Simulation summary

| formula | space group | system | theory | remark | result |
|---|---|---|---|---|---|
| clean Mo(110) surface | - | reaction Hhfac → hfac* + H* (by O-H scission; Hhfac = hexafluoroacetylacetone (enol)), 1.12 nm² surface unit cell | optB88-vdW//r2SCAN+rVV10 | r2SCAN+rVV10 missed its lab check on barriers; a lower path may exist | activation energy Ea referenced to the adsorbed state 0.91 eV; transition-state energy relative to the separated reactants -2.29 eV |
| zinc-blende gallium arsenide | No. 216 | C-for-Ga substitution (C_Ga) | DD-RSH-CAM | this method missed its lab check on levels | emission FWHM at 300 K for hole capture in charge state 0 0.24 eV |
| a free-standing (110) film of 4 cation layers cut from anatase (I41/amd) TiO2 | - | bare | r2SCAN+rVV10 | not checked against measurements | distance between cation planes 1 and 2, counting inward from the surface (average of top and bottom faces) 0.654 Å; distance between cation planes 2 and 3, counting inward from the surface (average of top and bottom faces) 1.940 Å |
| dissociative electron capture by gaseous CH2FCHF2 to give CHF2CHF + H⁻ | - | parent molecule: 1,1,2-trifluoroethane | B2GP-PLYP-D3(BJ)//ωB97X-D3(BJ) | not checked against measurements | thermochemical threshold at 0 K 3.69 eV |
| a-Si3N4 with an areal density of 4.3 per nm² for NH2 and 4.3 per nm² for NH | - | reaction Ru(tmm)(CO)3 → Ru(tmm)(CO)2* + CO (Ru(tmm)(CO)3 = tricarbonyl(trimethylenemethane)ruthenium), A = 1.16 nm², P = 10 Pa | transition-state theory on ωB97M-V//r2SCAN+rVV10 | r2SCAN+rVV10 missed its lab check on sticking probabilities; its edge-sharing tetrahedra may be unusually reactive; one patch of a glass that a learned potential made; the slab has a lower form | Arrhenius activation energy of the reaction from the adsorbed state at 250 °C 1.55 eV; log10 of the rate constant from the adsorbed state in s⁻¹ at 250 °C -2.0; log10 of the rate constant of the reverse reaction in s⁻¹ at 250 °C 2.7; log10 γ (γ = reaction probability per collision) at 250 °C -13.2 |
| dried amorphous SiO2 surface with strained, exposed Si and a free OH density of 1.4 nm⁻² | - | C atom (in C9H17N2Zr; bonded to H, 2 C and Zr; one of 5 alike) of reacted ZrCp(NMe2)3 (split into C9H17N2Zr (on O) and C2H6N (on Si)), areal coverage of 0.69 per square nanometer | HSE06 ΔSCF on r2SCAN+rVV10 geometries | its lab check passed, but had no case like this; one small patch, and a learned potential made the glass; the surface is metastable, as it has a lower form; other products may be lower | EB(C 1s) (adsorbate-free surface E_vac = 0, calibrated to one experimental line) 289.96 eV |
| cyclo-CCCH2CH2CHCCH2CH adsorbed on Ir(211) | - | - | optB88-vdW//rev-vdW-DF2 | the same calculation in rev-vdW-DF2 missed its lab check | E_f (vs. CH4(g), H2(g)) 6.22 eV |
| interstitial hydrogen close to the interface of a HfO2/SiO2 bilayer on (001)-oriented Si0.75Ge0.25 biaxially strained to the Si lattice constant | - | depth 6.6 Å in Si0.75Ge0.25 from interface 4 between its lower (001) face and SiO2, coordinated by 2 Si at q = +1, by 1 Si at q = -1 | HISS | one site in one model; shallow levels aren't counted | charge state with minimum formation energy at the Si0.75Ge0.25 VBM 1 e; equilibrium charge state with EF at the conduction band edge of Si0.75Ge0.25 -1 e |
| Hf replacing one Si atom at a depth of 3.1 Å in Ni-terminated δ-Ni2Si(100) | - | cell edges b₀ < a₀ < c₀ | rev-vdW-DF2 | this method missed its lab check on pure metals; metastable, as a structure with a displaced host atom lies lower; reference state: metastable, as a structure with a displaced host atom lies lower | segregation energy E_seg with respect to the same type of site at a depth of 3.5 Å (negative if this site is favoured) -0.05 eV |
| polar orthorhombic (Pca21) Hf0.5Zr0.5O2 with Al on 3.12% of the cation sites and Ta on 3.12% of the cation sites | - | stress-free, one quasi-random Hf15Zr15AlTaO64 cell, uniform polarization reversal with the polar and spacer layers swapping roles | PBEsol | not checked against measurements | energy offset of the reversed-polarization state from the starting state, without dopant migration -1.5 meV per formula unit; Ps along c (ΔP/2) 52.0 μC/cm² |
| boron-doped wurtzite GaN (2.08% of cation sites) | - | stress-free, Ga47BN48 SQS supercell, one configuration | LDA | the same calculation in r2SCAN+rVV10 missed its lab check | ε∞ perpendicular to c 5.64; optical dielectric constant along the c-axis 5.82 |
| LaNi2Si2 | No. 139 | at the r2SCAN equilibrium geometry | r2SCAN with spin–orbit coupling | - | product of bulk resistivity and electron mean free path for current along a, with constant mean free path 12.2 ×10⁻¹⁶ Ω m²; resistivity–mean free path product for transport along c, constant-λ approximation 10.4 ×10⁻¹⁶ Ω m²; product of bulk resistivity and electron mean free path ρ0λ (constant λ, conductivity averaged over directions) 11.6 ×10⁻¹⁶ Ω m² |
| amorphous In-Ga-Zn-O (In:Ga:Zn = 3:2:1) | - | In atom (bonded to 6 O at 2.12 to 2.28 Å), melt-quench model no. 2, without defects | HSE06 on r2SCAN geometries | such values missed their lab check, which had only other elements; a learned potential made the glass; the sign means little, as η is near 1 | QCC C_Q for In-115 149 MHz |
| gas-phase dissociation InH2Ph → InHPh + H | - | - | B2GP-PLYP-D3(BJ)//ωB97X-D3(BJ) | not checked against measurements | bond strength (BDE, 0 K) 2.96 eV |
| InGaZnO4 (IGZO) | No. 10 | vacant Zn site (Va_Zn), Ga and Zn ordered in rows, charge +1, spin 1/2, about C1 symmetry, nucleus: In with 6 O at 2.15 to 2.25 Å, 3.97 Å from the atom with the most spin | HSE06 | the state is in doubt | NQCC of ¹¹⁵In 171 MHz; quadrupole asymmetry parameter 0.65; integrated spin magnetization in the atom's Voronoi volume 0.000 electrons |
| amorphous Ga-Zn-O with Ga:Zn = 1:1 | - | Zn atom (neighbours O at 1.95, 1.99 and 2.05 Å; nearest metal Ga at 2.67 Å; 1.63 Å from the defect) with the most spin in its sphere at an O vacancy (charge +1; the missing O was bonded to 1 Ga and 2 Zn; nearest metals Ga at 1.6 Å, Zn at 1.6 Å, Zn at 2.5 Å, Ga at 3.3 Å and Ga at 3.3 Å) | HSE06 on r2SCAN geometries | a learned potential made the glass; this form is never the stable one in HSE06 | local s spin magnetization inside the PAW sphere 0.087 electrons; p contribution to the atom's net spin in its projector augmented-wave (PAW) sphere 0.068 electrons; nd↑ − nd↓ in the atom's PAW sphere 0.003 electrons |